DFT results

a free-standing (010) slab of monoclinic (P21/c) Hf0.5Zr0.5O2 with 6 cation layers (2 additional O incorporated as peroxide at each surface, cell area 27 Å², Hf and Zr on alternating atomic planes) was studied in HSE06 on r²SCAN+rVV10 geometries (remark: this method missed its lab check; the k-mesh can miss a band edge), where its ionization energy (IE) from the bulk VBM to the mean vacuum level of the two faces equals 8.96 eV. Within DFT (r2SCAN), a complex of an aluminum substitutional on yttrium and a silicon substitutional on yttrium in cubic yttrium oxide in Ia-3, no. 206 (charge -1, C1 symmetry, local vibrational mode: the 4th highest of 5 found about its light atoms, mostly of atoms other than the defect's Si and Al) (remark: its lab check passed, but had no case like this; the structure may be metastable in r2SCAN; may lie within the host's longitudinal optical band) is found to have a harmonic vibrational frequency of 641 cm⁻¹. Within RPBE//rev-vdW-DF2, the reaction RhH(PF3)4* → Rh(PF3)4* + H* on Si-terminated MnP-type RhSi(011) (axes b < a < c) (remark: the reactant is unbound in this method, so this means little) is found to have a forward barrier Ea,fwd, referenced to the adsorbed reactant of 0.78 eV. Within LC-ωPBE-D3(BJ)/SMD//B3LYP-D4, the aqueous cleavage of the Sn-O bond of Sn(OH)3-OSn(OH)3 (a cluster model of SnO2) by Cl⁻ (3 further explicit waters, etchant at 1 mol/L, a path on which the metal first binds the new group) (remark: this method missed its lab check; the metal has fewer neighbors than in many solids, so may react far more easily than its film; the metal may hold too few waters; ωB97M-V's barriers on metals are below measured ones; forms with a further bridge, which can be much lower, were left out) is found to have a largest free energy barrier at 25 °C measured from the reactants or any preceding minimum of 46.5 kJ/mol and a log10(k_Eyring/s⁻¹) per bond at 25 °C with 1 mol/L etchant of 4.7. Within rev-vdW-DF2, NHNH* on Pt(111) is found to have a minimum adsorbate–surface N–Pt distance of 2.01 Å, a d_N–H of the adsorbed species of 1.03 Å and a N-N bond length of the adsorbed species of 1.35 Å. Within ωB97M-V//ωB97X-D3(BJ), the gas-phase dissociation CHF2Br⁻ (in loosely held pieces) → CHFBr + F⁻ (remark: not checked against measurements) is found to have an E_diss at 0 K of 2.53 eV. A Ga atom (bonded to 4 O; 2.99 Å from the defect) at interstitial H (charge -1; as a hydroxyl; nearest metals Zn at 2.5 Å, Ga at 2.5 Å, In at 2.7 Å, Ga at 2.8 Å and Ga at 2.8 Å) in amorphous In-Ga-Zn-O (In:Ga:Zn = 2:2:1) was studied in LAK on r²SCAN geometries (remark: such values missed their lab check; a learned potential made the glass; metals trap two of the electrons, and in HSE06 such forms are almost never as stable as charge +1), where its nuclear quadrupole coupling constant C_Q of ⁷¹Ga equals -12.9 MHz. Tetrakis(dimethylamido)hafnium adsorbed on a full inhibitor layer of butylamine (bound by BuNH2 + OH* → C4H10N* + H2O; 4.2 per nm²) on a-HfO2 slab with 6.7 surface OH per nm² (supercell area of 1.19 nm²) was studied in r²SCAN+rVV10 (remark: not checked against measurements; one patch of a glass that a learned potential made), where its molecular E_ads, negative for exothermic adsorption equals -0.74 eV. An O atom (of a hydroxyl; neighbours Ga at 1.88 Å (which has 4 O), Zn at 2.04 Å (4 O); H at 0.981 Å; 0.98 Å from the defect) at interstitial H (charge +1; as a hydroxyl; nearest metals Ga at 2.3 Å, Zn at 2.4 Å, Ga at 2.7 Å, Zn at 2.9 Å and Ga at 3.6 Å) in amorphous In-Ga-Zn-O (In:Ga:Zn = 1:1:2) was studied in HSE06 on r²SCAN geometries (remark: such values missed their lab check; a learned potential made the glass), where its electric quadrupole coupling constant C_Q of the O-17 nucleus equals 7.47 MHz and its EFG asymmetry parameter η equals 0.57. Within DFT-PBEsol, rutile TiO2 with 1 Ti replaced by Hf in a supercell of 8 formula units (coherent (110) epitaxy on SnO2, film space group P1, axes as in ideal rutile, chosen so that a ≤ b) (remark: the same calculation in PBEsol on the r2SCAN+rVV10 structure missed its lab check; functionals give different space groups; for one orientation of the dopants) is found to have a high-frequency dielectric constant along a of 6.29, a high-frequency dielectric constant along b of 6.28 and an optical dielectric constant along the c axis of 6.98. Within DFT (r2SCAN), P at the Σ11 (113)[1-10] symmetric tilt grain boundary in fcc Rh (one solute atom per 0.84 nm²) (remark: not checked against measurements) is found to have an E_seg^FS (substitutional site in bulk Rh → most stable site on either fracture surface, negative = bound) of -2.52 eV. wz-GaN:Mg,Hf with 16.7% Mg and 16.7% Hf as percentages of all cation sites (single-domain (0001) epitaxial film, +2% biaxial strain, alloy modeled by one Ga32Mg8Hf8N48 SQS) was studied in DFT-PBEsol (remark: the same calculation in r2SCAN+rVV10 missed its lab check), where its d33,f along the film normal equals 11.89 pm/V.